DFT results

We ran r²SCAN ΔSCF on r²SCAN+rVV10 geometries on a surface Si atom (bonded to N and 2 Si, and to O of the adsorbate; 1.5 Å below the adsorbate-free surface's top heavy atom) beside reacted acetylacetone (enol) (inserted into a surface Si-Si bond) on Si(100)-(2×1) with one NH$_{2}$ and one H coadsorbed on each dimer in a non-alternating arrangement along the row (coverage 0.85 × 10¹⁴ cm⁻²) (remark: other products may be lower) and found that its Si 2p3/2 XPS binding energy referred to the vacuum level of the surface before adsorption and calibrated to a single measured peak is 104.75 eV, its E$_{B}$(Si 2p3/2) − E$_{B}$(substrate Si 2p3/2) is 1.50 eV, its Si 2p3/2 initial-state shift vs. the substrate line is 0.82 eV and its screening component of the substrate-referenced silicon 2p3/2 binding-energy shift is 0.68 eV.
We ran HSE06 ΔSCF on a Si atom (bonded to 4 O at 1.58 to 1.66 Å; 4.4 Å from the defect's centre; 2.4 Å into the amorphous SiO2 from the interface at the N face (000-1) of GaN) at interstitial H (charge -1; 4.0 Å into the amorphous SiO2 from the interface at the N face (000-1) of GaN) in a stack of SiO$_{2}$/GaN (polar faces) (remark: atoms' shifts narrowly missed their lab check; one small model of the interface; atoms move off their sites; the frozen core made Si's shifts 12% too large in test molecules; not converged with the cell's size) and found that its XPS binding-energy shift of Si 2p from the same atom's defect-free value is -0.43 eV.
We ran r²SCAN+rVV10//rev-vdW-DF2 on the reaction Mo(acac)* → Mo* + acac* on Mo(110) (acac: acetylacetonate) (remark: this method puts whole depositions too far uphill) and found that its reaction energy for separately adsorbed reactants and products is -0.18 eV.
We ran HISS on a Be–vacancy defect pair (Be$_{\mathrm{Al}}$–Vac$_{\mathrm{Al}}$) in w-aluminum nitride (N↑ − N↓ equivalent to 0 μB at q = -2 and 1 μB at q = -3) (remark: the spin is unsure; may be a broken-symmetry spin state; the pair isn't bound at some charges; other motions may carry the capture; such barriers missed their lab check, and real ones can be far lower) and found that its Marcus barrier height for electron trapping at the defect with charge -2 is 1.54 eV.
We ran scalar-relativistic PBE0 on a free pair of neutral phosphorus and rubidium atoms (lowest state found, E(AB) − E(A) − E(B)) (remark: not checked against measurements) and found that its pair interaction energy at an interatomic distance of 1.8 Å is 4.637 eV, its pair interaction energy at an interatomic distance of 2 Å is 2.166 eV, its pair interaction energy at an interatomic distance of 2.2 Å is 0.976 eV, its pair interaction energy at an interatomic distance of 2.4 Å is -0.194 eV and its pair interaction energy at an interatomic distance of 2.6 Å is -0.778 eV.
When amorphous SiO$_{2}$ bearing 4.1 OH per nm², with adsorbed Si$_{2}$H$_{6}$ (0.69 intact molecules per nm²) is calculated with r²SCAN+rVV10 (remark: one small patch, and a learned potential made the glass; the surface is metastable, as it has a lower form; some Bader basins are ill defined), the net atoms-in-molecules (Bader) charge on the adsorbate is 0.04 e.
When the gas-phase reaction AsEt3 + NH3 → AsEt2(NH2) + C2H6 is calculated with ωB97M-V//PBE0-D3(BJ) (remark: not checked against measurements), the heat of reaction at 298 K (ΔH, negative if exothermic) is -6.5 kJ mol⁻¹, the reaction Gibbs free energy at 298 K and 1 bar is -10 kJ mol⁻¹, the reaction Gibbs free energy at 500 K and 1 bar is -13 kJ mol⁻¹ and the reaction Gibbs free energy at 700 K and 1 bar is -17 kJ mol⁻¹.
When a surface Ru atom (bonded to H and 9 Ru, and to C of the adsorbate; 0.1 Å above the adsorbate-free surface's top heavy atom) beside the adsorbed product of the step RuCp2 → C10H9Ru* + H* (RuCp2 dissociates at a C-H bond of a ring) on bare Ru(0001) (coverage 0.99 per nm²) is calculated with PBEsol ΔSCF on r²SCAN+rVV10 geometries (remark: its lab check passed, but had no case like this; the product may have lower forms), the Ru 3d5/2 binding energy (referenced to the Fermi level, calibrated to one measured line) is 279.84 eV and the E$_{B}$(Ru 3d5/2) − E$_{B}$(substrate Ru 3d5/2) is -0.15 eV.